| formula | space group | case | functional | remark | result |
|---|---|---|---|---|---|
| gaseous Pb(NH2)2 | - | - | PBE0-D3(BJ) | - | central-atom-to-ligand Pb-N distance 2.120 angstrom; IAO net atomic charge on the central lead atom 0.76 e; q(Pb) of the central atom from Bader analysis 1.06 e |
| Al7ScN8 | Cm, No. 8 | carbon replacing aluminum (C_Al), an ordered alloy, on the 2a site with 4 N neighbours at a mean 1.91 Å | DD-RSH-CAM | - | nearest-neighbor C-N distance (charge state +1) 1.38 angstrom; C dopant offset from the lattice site at q = +1 0.67 angstrom; nearest-neighbor C-N distance (charge state -1) 1.36 angstrom; C dopant offset from the lattice site at q = -1 1.27 angstrom; nearest-neighbor C-N distance (charge state -2) 1.44 angstrom; C dopant offset from the lattice site at q = -2 1.15 angstrom |
| lone copper adatom on bare cubic-phase TaN(100) with a distorted structure | - | - | rev-vdW-DF2 | the same calculation in r2SCAN+rVV10 missed its lab check on metal adatoms; a soft, vacancy-free slab, unlike the real crystal | atomic adsorption energy with respect to the isolated atom (negative means binding) -2.260 eV |
| beta-trisilicon tetranitride | - | phosphorus replacing silicon (P_Si), charge -2, spin 1/2, about C1 symmetry, nucleus: N with 3 Si at 1.72 to 1.75 Å, 3.04 Å from the atom with the most spin | DD-PBE0 on HSE06 geometries | this charge is never the stable one | isotropic ¹⁴N hfcc 4.28 MHz; axial part b of the ¹⁴N hyperfine interaction (A∥ = a_iso + 2b) 1.70 MHz; ¹⁴N nuclear quadrupole coupling constant -2.49 MHz; ∫(ρ↑ − ρ↓) dV over the atom's Voronoi cell 0.042 electrons |
| α-quartz SiO2(0001) surface with 9.7 geminal OH groups per nm² | - | etch step (*O)2SiF2 + NH3(g) → (*O)SiF2(NH2) + *OH (NH3 breaking the Si-O back bond), 1.44 nm² cell | HSE06-D3(BJ)//r2SCAN+rVV10 with a CCSD(T) cluster correction | r2SCAN+rVV10 missed its lab check on barriers; a higher saddle may lie on the way | E(TS) − E(adsorbed reactants) 1.86 eV; E(TS) − E(separated reactants) 1.08 eV; backward activation energy Ea,b 0.41 eV |
| dissociative electron attachment to gas-phase SO(OH)2 producing SO(OH)⁻ and OH | - | parent molecule: sulfurous acid | CCSD(T)//ωB97X-D3(BJ) | not checked against measurements | thermodynamic threshold energy at 0 K 2.08 eV |
| 4H-carborundum | - | rhodium interstitial defect (Rh_i), net spin 1 μB at charge 0 and 0 μB at charge -1 | HISS | the carrier changes its orbital on the way; such barriers missed their lab check, and real ones can be far lower | Marcus barrier for hole capture in charge state -1 0.54 eV |
| H2S/monolayer MoS2, freestanding | - | coverage 0.72 per nm², intact | HSE06-D3//r2SCAN+rVV10 | not checked against measurements | adsorption energy E_ads (negative = exothermic) -0.25 eV |